First-principles data

DFT (r2SCAN) gives Ag4SrBa3S6 (Cm) an electron band mass of 0.29 m₀.